At the RPA (GPAW, free layers: 2, layers: 4, spin orbit: False) level, O/Ru/Os/Ru(0001) at -2.5% strain shows an O adsorption energy (θ = 1/2 → 1 ML) of -1.26 eV.
According to r²SCAN (our DFT code, free layers: 2, k points: 12, layers: 4), oxygen chemisorbed on a one-atom-thick aluminum overlayer on the (0001) face of ruthenium has an O adsorption energy (θ = 1/2 → 1 ML) of -4.79 eV.
At the BEEF-vdW (Quantum ESPRESSO, free layers: 2, k points: 12, layers: 4) level, chemisorbed oxygen on Pt(111) with +3% lattice strain shows an O adsorption energy (θ = 1/2 → 1 ML) of 0.12 eV.
According to the mean of r²SCAN and BEEF-vdW, oxygen chemisorbed on a one-atom-thick copper overlayer on the (111) face of platinum has an O adsorption energy (θ = 1/2 → 1 ML) of 0.21 eV and a layer inversion energy for the two outermost layers under adsorbed oxygen of 0.12 eV/atom.
According to BEEF-vdW (Quantum ESPRESSO, free layers: 3, k points: 12, layers: 6), O/Co(1 ML)/Ir(111) (ε = -4.8%) has an O adsorption energy (θ = 1/2 → 1 ML) of -1.71 eV.
At the HSE06 (our DFT code, free layers: 2, layers: 4) level, chemisorbed oxygen on Re(0001) with -3% lattice strain shows an O adsorption energy (θ = 1/2 → 1 ML) of -2.96 eV.
At the RPA (VASP) level, oxygen on a monolayer of Ru on Ir on Rh(111) at +2% strain shows an O adsorption energy (θ = 1/2 → 1 ML) of -1.66 eV.
According to RPA (VASP), oxygen on a monolayer of Rh on Pt(111) at +7% strain has an O adsorption energy (θ = 1/2 → 1 ML) of -1.76 eV.
According to RPA (GPAW, free layers: 2, k points: 12, layers: 4, spin orbit: False), O on the Ru(0001)-supported Re monolayer with an interlayer of Co has an O adsorption energy (θ = 1/2 → 1 ML) of -3.33 eV.
At the RPA (GPAW, free layers: 2, k points: 12, layers: 4) level, chemisorbed oxygen on Ru(0001) with -2.5% lattice strain shows an O adsorption energy (θ = 1/2 → 1 ML) of -1.41 eV.
At the RPA (GPAW) level, oxygen on Mo(110) at -2% strain shows an O adsorption energy (θ = 1/2 → 1 ML) of -3.45 eV.
According to the mean of r²SCAN and BEEF-vdW, chemisorbed oxygen on Hf(0001) with +0.7% lattice strain has an O adsorption energy (θ = 1/2 → 1 ML) of -5.35 eV and a layer inversion energy for the two outermost layers under adsorbed oxygen of 0.00 eV/atom.